Calculated properties

At the LAK on r²SCAN geometries level, a Ga atom (with a share of the trapped electrons; neighbours O at 1.88, 1.90 and 1.94 Å; nearest metal Ga at 2.37 Å; 1.02 Å from the defect) at an O vacancy with one H 3.0 Å away (charge -1; as H on metal; the missing O was bonded to 3 Ga; the metals nearest to the vacant site are Ga at 1.0 Å, Ga at 1.8 Å, Ga at 2.5 Å, Ga at 3.0 Å and Ga at 3.2 Å) in amorphous Ga2O3 (remark: such values missed their lab check; a learned potential made the glass; metals trap two of the electrons; includes a lasting rearrangement of the glass) shows a ⁷¹Ga quadrupole coupling constant (C_Q) of -26.5 MHz and an electric field gradient asymmetry parameter of 0.69.
According to HISS, S on O's site next to a vacancy of O in monoclinic HfO2 (space group P21/c) (on the O site with 3 Hf neighbours at a mean 2.08 Å and the O site with 3 Hf neighbours at a mean 2.08 Å, net spin 1 μB at charge -1 and 0 μB at charge -2) (remark: it has rearranged away from the named sites; one charge is never the lowest (negative U); such values missed their lab check) has a lattice relaxation energy in charge state -1, starting from the relaxed structure of charge state -2 of 0.82 eV, a dimensionless Huang–Rhys coupling constant S for the defect relaxing in charge state -1 from its charge -2 geometry of 30, an effective phonon energy at charge -1, -1/-2 configuration coordinate of 20 meV, a lattice relaxation energy in charge state -2, starting from the relaxed structure of charge state -1 of 0.72 eV, a dimensionless Huang–Rhys coupling constant S for the defect relaxing in charge state -2 from its charge -1 geometry of 25 and an effective phonon energy at charge -2, -1/-2 configuration coordinate of 20 meV.
At the DD-PBE0 on HSE06 geometries level, the N_O–W_Hf complex in HZO (space group Pc) (polar orthorhombic phase, Hf and Zr in alternate (001) planes, charge -1, spin 1, on the O site with 2 Hf and 2 Zr at a mean 2.19 Å, about C1 symmetry, nucleus: W with 1 N at 2.05 Å and 6 O at 2.06 to 2.30 Å, part of the defect and with the most spin) shows a Voronoi spin population of the atom of 1.478 electrons.
According to TASK, missing O atom near the interface of amorphous ZrO2 with amorphous SiO2 (a-ZrO2 side of interface 1, d = 1.2 Å) (remark: one site in one model; a metastable level in HSE06; the same calculation in HSE06 missed its lab check) has a (+1/0) charge transition level above the a-ZrO2 VBM of 3.37 eV.
At the PBEsol ΔSCF on r²SCAN+rVV10 geometries level, a C atom (in C12H10Co2O6; bonded to O, C and 2 Co) of reacted dicobalt hexacarbonyl tert-butylacetylene (rearranged) on ZrO2(-111) (monoclinic, hydroxylated, bridging OH at 4.5 nm⁻²) (adsorbate coverage of 0.75 per nm²) (remark: its lab check passed, but had no case like this; other products may be lower) shows an E_B(C 1s) (adsorbate-free surface E_vac = 0, calibrated to one experimental line) of 291.27 eV.
At the DFT (LDA) level, perovskite SrZrO3 with 2 Zr replaced by Hf in a supercell of 8 formula units (one special quasirandom structure relaxed to zero stress, space group P21/m, pseudocubic a ≤ b ≤ c) (remark: the same calculation in PBEsol on the r2SCAN+rVV10 structure missed its lab check) shows an ion-clamped dielectric constant in the a direction of 4.59, an ε_∞ (E ∥ b) of 4.63 and an optical dielectric constant along the c axis of 4.63.
At the r²SCAN+rVV10 level, CH3COOH* on bare InAs(110) (undissociated, 0.64 molecules/nm²) shows a total Bader charge summed over the adsorbate atoms, net of nuclear charge of -0.04 e and an adsorbate-induced shift of the vacuum level of -0.42 eV.
At the r²SCAN with semicore states level, a Ga atom (bonded to 4 O at 1.85 to 1.91 Å) in a-GaZnO (Ga:Zn = 2:1) (sample 7, generated by quenching, no defect introduced) (remark: such values missed their lab check; a learned potential made the glass) shows a ⁷¹Ga quadrupole coupling constant (C_Q) of -14.2 MHz.
According to DFT-r2SCAN, an O atom (bonded to 1 Ga and 2 Zn; 2.93 Å from the defect) at an O vacancy with one H 2.2 Å away (charge -1; as H on metal; the missing O was bonded to 1 Ga and 2 Zn; the metals nearest to the vacant site are In at 1.6 Å, In at 1.8 Å, Ga at 2.5 Å, Zn at 2.6 Å and Zn at 3.2 Å) in amorphous InGaZnO_x (In/Ga/Zn molar ratio 2/1/3) (remark: such values missed their lab check; a learned potential made the glass; the structure isn't a minimum in HSE06; metals trap two of the electrons, and in HSE06 such forms are almost never as stable as charge +1; includes a lasting rearrangement of the glass) has a ¹⁷O C_Q of 4.01 MHz and an electric field gradient asymmetry parameter of 0.47.
At the DFT-PBEsol level, a perovskite SrZrO3 supercell of 8 formula units with 1 Zr replaced by In and 1 H added interstitially (lowest-energy configuration found, zero stress, space group P1, pseudocubic axes with a ≤ b ≤ c) (remark: the same calculation in PBEsol on the r2SCAN+rVV10 structure missed its lab check) shows an ion-clamped dielectric constant in the a direction of 4.59, an ε_∞ (E ∥ b) of 4.58 and an optical dielectric constant along the c axis of 4.52.
According to r²SCAN+rVV10, an AbA/BcB/CaC/AbA/CaC/BcB-stacked 6-layer WSe2 (site letters run upward through the stack, cations lowercase and anions uppercase) (remark: not checked against measurements) has an interlayer binding energy per van der Waals gap of 21.93 meV/Å^2.
At the LAK on r²SCAN geometries level, an O atom (bonded to 1 Ga and 2 Zn at 1.78 to 2.02 Å) in amorphous InGaZnO_x (In/Ga/Zn molar ratio 1/4/1) (sample 5, generated by quenching, no defect introduced) (remark: such values missed their lab check; a learned potential made the glass) shows a ¹⁷O C_Q of 4.96 MHz.